{"formula": "pristine Ru(0001)", "case": "tetrakis(tert-butoxo)hafnium adsorbed, supercell area of 1.57 nm²", "xc": "r2SCAN+rVV10", "Δμ per cell on adsorption (positive for positive end outward) [e Å]": 1.19, "ΔΦ_ads [eV]": -1.39, "zero-point energy correction to the adsorption energy [eV]": -0.07, "adsorption entropy from harmonic vibrational frequencies at 250 °C and 1 bar [J/(mol K)]": -284}
{"formula": "one excess H2O in molecular or dissociated (2 OH) form in a-InGaZnO4 with its density lowered to 5.24 g/cm³", "case": "mean over sites beside voids, Fermi level at the conduction band minimum, against water vapour", "xc": "HSE06 (relaxed in HSE06)", "remark": "a learned potential made the glass; not checked against measurements, and a related check on crystals missed; without dispersion", "formation energy (charge 0, as two hydroxyls) [eV]": -1.03, "formation energy (charge 0, as a whole molecule) [eV]": -0.75}
{"formula": "Si (diamond cubic) Σ17[001](410) STGB", "xc": "HSE06", "remark": "from thin grains and few k-points, so it can be tenths of an eV off", "computed gap energy E_g [eV]": 1.52, "highest occupied eigenvalue relative to the bulk VBM [eV]": -0.18, "lowest empty level referenced to the bulk CBM [eV]": 0.20}
{"formula": "gaseous GeH3Br", "case": "name: bromogermane", "xc": "ωB97M-V//ωB97X-D3(BJ)", "VIE [eV]": 10.47}
{"formula": "monoclinic HfO2", "sg": "P21/c, No. 14", "case": "La_Hf, spin-polarized, total moment 3 μB at charge state +2 and 2 μB at charge state +1", "xc": "DD-r2SCAN", "remark": "the same atoms are lower as another defect; such values missed their lab check", "photon energy of vertical emission on electron capture at charge +2, if radiative [eV]": 4.48}
{"formula": "NH2N(ads) → NH2(ads) + N(ads) on the Mo(110) surface", "xc": "r2SCAN+rVV10//rev-vdW-DF2", "remark": "the same calculation in rev-vdW-DF2 missed its lab check", "E_TS − E_IS, with the adsorbed reactant as initial state [eV]": 0.61}
{"formula": "4-layer stack of InSe in AbbA BccB AbbA BccB stacking", "case": "atomic planes listed from the bottom, A/B/C for anions and a/b/c for cations", "xc": "rev-vdW-DF2 with spin-orbit coupling", "remark": "not checked against measurements", "layer-resolved CBM weight (layer 1, numbered bottom to top) [%]": 23, "layer-resolved CBM weight (layer 2, numbered bottom to top) [%]": 28, "layer-resolved CBM weight (layer 3, numbered bottom to top) [%]": 26, "layer-resolved CBM weight (layer 4, numbered bottom to top) [%]": 23}
{"formula": "the gas-phase ion-pair formation e⁻ + MgClBr → MgBr⁺ + Cl⁻ + e⁻", "xc": "B2GP-PLYP-D3(BJ)//ωB97X-D3(BJ)", "remark": "not checked against measurements", "thermochemical threshold E_th(0 K) [eV]": 8.76}
{"formula": "C", "sg": "Fd-3m", "case": "Y on C's site", "xc": "r2SCAN with HSE06 band edges", "remark": "a charge may not be stable; this method missed its lab check", "upper limit of the stable charge-state range [e]": 2}
{"formula": "wurtzite CdS", "sg": "P63mc", "case": "Ga on Cd's site", "xc": "HSE06 + a hydrogenic model with r2SCAN's band mass", "remark": "this method missed its lab check", "ε(+/0) − E_v [eV]": 2.20, "E_c − ε(+/0) [eV]": 0.03, "measured": "CdS (P63mc): defect level below the conduction band 33.1 meV (for Ga, donor), defect level below the conduction band 33.1 meV (for Ga, donor, Cd site)"}
{"formula": "the gas-phase dissociative ionization e⁻ + BCl2(acac) → BCl2⁺ + acac + 2 e⁻", "case": "acac: acetylacetonato", "xc": "ωB97M-V//ωB97X-D3(BJ)", "remark": "not checked against measurements", "thermochemical threshold E_th(0 K) [eV]": 13.04}
{"formula": "β-Si3N4", "case": "Hf_Si, spin-polarized, total moment 0 μB at charge state 0 and 1 μB at charge state -1", "xc": "HISS", "remark": "this method missed its lab check", "ε(0/-) − E_v [eV]": 5.32, "E_c − ε(0/-) [eV]": 1.30}
{"formula": "Ti(CH3)Cl(a) → Ti(CH3)(a) + Cl(a) on the Si-terminated (111) face of TiSi2, Strukturbericht C54", "xc": "rev-vdW-DF2", "remark": "this method puts whole depositions too far uphill", "reaction energy at infinite separation of the adsorbed species [eV]": 0.59}
{"formula": "aqueous-phase reaction of HF with the cyclic silicon nitride cluster Si(OH)2NH(SiH2NH) that breaks the Si–N bond of Si(OH)2-NH", "case": "explicit solvation by 3 extra waters, 1 molar etchant, direct channel, not via an adduct", "xc": "DLPNO-CCSD(T)/CBS//B3LYP-D4 plus ωB97M-V/SMD solvation", "remark": "this method missed its lab check; the change with temperature is unreliable; ωB97M-V's Si-N barriers are far below those from measured etch rates", "base-10 logarithm of the per-bond Eyring rate in s⁻¹ at 80 °C and an etchant concentration of 1 mol L⁻¹": 4.4}
{"formula": "RuAl", "sg": "Pm-3m, No. 221", "case": "(5 5 -1) face, unreconstructed, vicinal to (110), second most stable step-edge termination (PBEsol, mid-range chemical potentials), lowest-coordinated atom 7-fold Ru, deficit of 0.5 Al atoms per period relative to bulk plus terraces", "xc": "PBEsol", "remark": "not checked against measurements", "surface formation energy (chemical potentials midway between the pure elements' limits) [J m⁻²]": 2.9}
{"formula": "non-crystalline Ga2O3", "case": "O atom (bonded to 3 Ga; to 4 Ga without the defect; 3.00 Å from the defect) at an O vacancy (charge 0; the missing O was bonded to 3 Ga; nearest metals Ga at 1.6 Å, Ga at 1.6 Å, Ga at 3.0 Å, Ga at 3.1 Å and Ga at 3.8 Å)", "xc": "r2SCAN", "remark": "not checked against measurements; a learned potential made the glass; with the core hole its sign may differ", "initial-state chemical shift of the O 1s binding energy from its mean in the defect-free film [eV]": -0.17, "initial-state chemical shift of the O 1s XPS binding energy from the same atom's defect-free value [eV]": -0.25}
{"formula": "isolated slab with 8 metal-atom layers built from bulk ferroelectric Pca21 ZrO2 in the (011) orientation", "case": "polar c axis, 2 O replaced with F (2 F per O) on each face of a 38 Å² surface cell", "xc": "r2SCAN on r2SCAN+rVV10 geometries", "remark": "not checked against measurements", "bulk energy of the parent phase with respect to monoclinic P21/c bulk [meV per cation]": 50.0}
{"formula": "a-In-Zn-O (cation ratio In:Zn = 1:3)", "case": "O atom (bonded to 4 Zn; 3.22 Å from the defect) at an O vacancy (charge 0; the missing O was bonded to 1 In and 3 Zn; nearest metals Zn at 1.4 Å, Zn at 1.8 Å, In at 2.0 Å, Zn at 2.5 Å and Zn at 3.1 Å)", "xc": "HSE06 on r2SCAN geometries", "remark": "such values missed their lab check; a learned potential made the glass; the structure isn't a minimum in HSE06", "NQCC C_Q for ¹⁷O [MHz]": -1.50}
{"formula": "the gas-phase reaction MoO(NMe2)4 → MoO(NMe2)3 + NMe2", "xc": "ωB97M(2)//PBE0-D3(BJ)", "remark": "not checked against measurements", "bond dissociation enthalpy (BDE) at 298 K [kJ mol⁻¹]": 163.5}
{"formula": "the (10-12) twin boundary in WC-type MoP", "xc": "r2SCAN", "remark": "not checked against measurements", "γ_GB [J m⁻²]": 1.36, "area-normalised excess volume [Å]": 0.09}
{"formula": "the gas-phase dissociation IrOF2⁻ → IrF2⁻ + O", "xc": "ωB97M-V//ωB97X-D3(BJ)", "remark": "not checked against measurements", "dissociation energy (T = 0 K) [eV]": 4.33}
{"formula": "bare Cu(111) surface", "case": "N atom (bonded to C and N, and to Cu of the surface) of intact adsorbed 1,2,4-triazole, coverage 1.14 × 10¹⁴ cm⁻²", "xc": "r2SCAN+rVV10", "N–C bond length [Å]": 1.33, "bond distance R(N–N) [Å]": 1.35, "N–Cu(surf) bond length [Å]": 2.01, "z coordinate relative to the highest non-hydrogen atom of the slab without adsorbate [Å]": 2.2}
{"formula": "zinc-blende SiC", "case": "Cl_C, 3C polytype, charge +2, spin 1/2, about Td symmetry, nucleus: C with 4 Si at 1.86 to 1.89 Å, 4.49 Å from the atom with the most spin, mean of 12 alike", "xc": "HSE06", "remark": "the cell is far too small for this state", "¹³C hyperfine tensor eigenvalue with the smallest absolute value [MHz]": 16.3, "middle principal component of the carbon-13 HFC tensor (ordered by magnitude) [MHz]": 16.3, "principal ¹³C hyperfine coupling constant of largest magnitude [MHz]": 16.4, "core spin-polarisation contribution to the ¹³C Fermi contact term [MHz]": 0.45}
{"formula": "amorphous Al2O3 with 7.2 OH per nm²", "case": "C atom (in C2H2; bonded to H and C, and to O of the surface) of reacted C2H2 (turned into C2H3O (with OH from the slab, on Al)), coverage 0.90 per nm²", "xc": "r2SCAN on r2SCAN+rVV10 geometries", "remark": "one small patch, and a learned potential made the glass; the surface is metastable, as it has a lower form; other products may be lower", "Bader effective charge of carbon in the ground state [e]": 0.20, "final-state Bader charge of C, including the core-hole charge [e]": -0.60, "change in adsorbate Bader electron population from the ground state to the core-hole state (overestimates electron transfer)": 0.66}